Calculated properties

lead zirconium bromide (PbZrBr6) [P312]
functional: SevenNet-0+D3(BJ) (machine-learned potential)
enthalpy of formation: -1.46 eV per atom